Computed values

| formula | space group | system | method | remark | result |
|---|---|---|---|---|---|
| the reaction Al(CH3)2Cl* → Al(CH3)Cl* + CH3* on Al/Ir-terminated IrAl(110) precovered with 2.9 PF3 per nm² | - | 1.02 nm² cell | RPBE//rev-vdW-DF2 | a bond is so stretched that an adsorbate may be little more than its pieces; it may split as it lands; the saddle has no imaginary mode on a rigid slab | transition-state energy relative to the adsorbed reactant 0.25 eV |
| O vacancy with added S near the amorphous SiO₂/amorphous InGaZnO₄ interface | - | 1.3 Å deep in a-InGaZnO₄, measured from interface 1 | HISS | one site in one model; one charge is only metastable; the glass itself may hold the carrier; the passivant doesn't stay bonded at the defect; includes a wider rearrangement of the stack; an unsure charge correction; its depth differs with its charge; the same calculation in HSE06 missed its lab check | Fermi level above the amorphous InGaZnO₄ VBM at which charge states +6 and +5 have equal formation energy 3.66 eV |
| alpha-cristobalite SiO₂ (101) surface carrying 4.9 × 10¹⁴ single silanols/cm² | - | band of the O-H stretch of hydrogen-bonded OH bonded to Si (the 3rd highest in wavenumber of 3 such; one mode per cell) at the reacting site after the step O-H* + Si(nPr)(OMe)3 → O-Si(OMe)3* + C3H8, 1.6 nm² per periodic cell | PBEsol | the product may have lower forms | average length of the stretching bonds 1.003 Å |
| F-covered bixbyite In₂O₃(111) with 3.4 F atoms per nm² | - | ligand transfer F* + HCl → Cl* + HF, which hands Cl to a top In atom (originally bonded to 3 O and 3 F), 1.78 nm² slab cell | ωB97M-V//r²SCAN+rVV10 | not checked against measurements; the reagent may bind far more strongly at the surface's O | adsorption energy of the reactant in the initial state, negative when bound -0.20 eV |
| Hf₂Si₂O₅N₂ glass | - | reaction Hf-N + H2 → Hf-H + H-N of one molecule with one Hf-N bond, for a single 2.05 Å bond selected for its low transition-state energy, attacked Hf coordinated by 4 O and 1 N, leaving N by 1 Si and 2 Hf at 99° and 122° to that bond | r²SCAN+rVV10 | barely checked against measurements; a learned potential made the glass; probably about 0.2 eV too low, to judge by coupled cluster on molecules; the search is unsure in glasses with a metal; the attacked bond doesn't fully break | energy of the transition state with respect to the separated reactants (free molecule and glass) 0.66 eV; transition-state energy above the molecule's lowest state beside the bond 0.23 eV |
| perovskite BaTiO₃ with 1 Bi and 1 Na both substituting for Ba per 8 formula units | - | zero-stress geometry with Cm symmetry, lowest-energy atomic arrangement found, axes chosen so that apc ≤ bpc ≤ cpc | PBEsol | the same calculation in r2SCAN+rVV10 missed its lab check; functionals give different space groups; the cell is polar, so this may be a frozen ferroelectric's response | a-axis soft-mode frequency 53 cm⁻¹; soft-mode frequency along the b axis 53 cm⁻¹; c-axis soft-mode frequency 167 cm⁻¹; Δε_soft/ε_ion along a 0.35; soft-mode fraction of the ionic dielectric constant along b 0.35; fractional soft-mode contribution to ε_ion along c 0.32 |
| amorphous In-Ga-Zn-O (In:Ga:Zn = 1:3:6) | - | In atom (with a share of the trapped electrons; neighbours O at 2.14, 2.18 and 2.23 Å; nearest metal Ga at 2.65 Å; 2.83 Å from the defect) at interstitial H (charge -1; as a hydroxyl; nearest metals Zn at 2.6 Å, Zn at 2.6 Å, Zn at 2.6 Å, Ga at 2.7 Å and Zn at 2.7 Å) | HSE06 on r²SCAN geometries | such values missed their lab check, which had only other elements; a learned potential made the glass; metals trap two of the electrons, and in HSE06 such forms are almost never as stable as charge +1; includes a lasting rearrangement of the glass | indium-115 quadrupolar coupling C_Q 315 MHz; ηQ 0.80 |
| ZrHCp2Cl adsorbed on Al-terminated D023-ZrAl3(110) | - | - | rev-vdW-DF2 | some starts fell apart, so it may be short-lived | smallest bond length between Zr of the adsorbate and Al of the surface 3.11 Å; smallest bond length between Cl of the adsorbate and Al of the surface 2.42 Å; smallest bond length between H of the adsorbate and Al of the surface 1.74 Å; longest Zr–C bond in the adsorbed species 2.53 Å; maximum C-C bond length within the adsorbate 1.43 Å; d(Zr–Cl) in the adsorbate 2.58 Å |
| heavily bromine-doped ZnSe (F-43m, 1.4×10²¹ dopant atoms/cm³ on 6.25% of the selenium sites) | - | neutral dopants in a periodic supercell, undoped r2SCAN lattice parameters, without SOC | HSE06 on r²SCAN geometries | not checked against measurements | rms electron–defect scattering matrix element of the dopant multiplied by supercell volume Ω, for q = 1.11 Å⁻¹ at 1.25 eV from the conduction band edge 27 eV Å³ |
| rearranged form of bare monoclinic HfO2(001), then modified (O replaced by 2 Cl: 2.8 per nm²) | - | recoil ejection of HfCl from the surface, kick along the outward normal to the group HfCl as a whole with ligands that it shared with its neighbours, which has 5 Hf-O, 1 Hf-Cl and 1 Cl-Hf bonds to the surface and whose Hf lies 3.62 Å below the highest atom, 1.06 nm² cell at 0 K, one trajectory after a recoil of 25.31 eV, the departing fragment being the kicked atoms with any ligands that hung on them, less any that have broken away | r²SCAN molecular dynamics | - | F_restore on the departing fragment, t = 97.28 fs 2.95 eV/Å; F_restore on the departing fragment, t = 116.19 fs 2.15 eV/Å; F_restore on the departing fragment, t = 136.16 fs 1.63 eV/Å; F_restore on the departing fragment, t = 160.57 fs 3.34 eV/Å; F_restore on the departing fragment, t = 185.43 fs 4.53 eV/Å; F_restore on the departing fragment, t = 217.41 fs -3.25 eV/Å |
| In-Zn-O in the amorphous phase (In:Zn at. ratio 2:1) | - | In atom (bonded to 5 O; 3.37 Å from the defect) at an O vacancy holding one H (charge -1; as H on metal; the missing O was bonded to 3 In; nearest metals In at 1.7 Å, In at 1.9 Å, In at 2.2 Å, In at 3.3 Å and In at 3.7 Å) | r2SCAN | not checked against measurements; a learned potential made the glass; it may ionize in a larger cell; metals trap two of the electrons, and in HSE06 such forms are almost never as stable as charge +1; without the cell's charged background, about 0.2 eV higher per unit of positive charge; with the core hole its sign may differ | initial-state ΔBE(In 1s) vs. the In mean in the defect-free film 0.26 eV; initial-state In 1s core-level binding energy shift relative to the same atom in the defect-free structure 0.25 eV |
| cubic diamond (carbon) | - | Nb_C center, overall spin moment 0 μB when the defect charge is +1, 1 μB when it is 0 | r2SCAN | such values missed their lab check | reorganisation energy λ for q = +1, starting at the q = 0 equilibrium geometry 0.52 eV; S (q = +1, from the q = 0 geometry) 14; effective phonon energy ħΩ in charge state +1, along the +1/0 configuration coordinate 37 meV; reorganisation energy λ for q = 0, starting at the q = +1 equilibrium geometry 0.76 eV; S (q = 0, from the q = +1 geometry) 30; effective phonon energy ħΩ in charge state 0, along the +1/0 configuration coordinate 26 meV |
| ordered Hf₀.₅Zr₀.₅O₂ | Pc | W_Hf-Sr_Hf, polar orthorhombic phase, Hf and Zr in alternate (001) planes, charge -2, spin 1, about C1 symmetry, nucleus: Hf with 7 O at 2.04 to 2.25 Å, 3.49 Å from the atom with the most spin | PBEsol on HSE06 geometries | hardly checked against measurements for such a metal; the isotropic part lacks core polarization | ¹⁷⁷Hf Fermi contact hyperfine interaction 7.33 MHz; ¹⁷⁷Hf anisotropic hyperfine parameter b (A∥ = a + 2b) 0.41 MHz |
| the reaction Zn(C2H5)F* → ZnF* + C2H5* on Pt(111) | - | - | rev-vdW-DF2 | the saddle is mainly another motion than the bond's breaking | dTS(Zn-C), breaking bond 2.03 Å; transition-state imaginary-mode wavenumber with immobile slab atoms, sign dropped 69 cm⁻¹; Bader charge on the adsorbate in the transition state (net) 0.11 e; ZPE correction to the forward barrier -0.02 eV |
| SiO₂/Si₃N₄ interface | - | N dangling bond (backed by two Si) with Se in place of the N (charge 0; 4.2 Å into the amorphous Si3N4 from the interface; nearest its centre are Se at 0.0 Å, Si at 2.1 Å and Si at 2.2 Å) in a stack | PBEsol on HSE06 geometries | atoms' shifts narrowly missed their lab check; one small model of the interface | defect-induced initial-state N 1s binding-energy shift for one atom 3.3 Å from the defect center (lower-valued of 2 site types at that distance) 0.04 eV; defect-induced initial-state N 1s binding-energy shift for one atom 3.3 Å from the defect center (higher-valued of 2 site types at that distance) 0.21 eV; N 1s ΔBE due to the defect (initial state, single atom, r = 3.4 Å from the defect centre) 0.00 eV |
| CoSi2 | Fm-3m | P trapped at a vacancy of Si, P next to 4 Co and 6 Si | r2SCAN | not checked against measurements | vacancy trapping energy of interstitial phosphorus neglecting zero-point energy (positive when trapping is favorable) 3.51 eV; interstitial P–vacancy binding energy including zero-point energy (positive = attractive) 3.51 eV |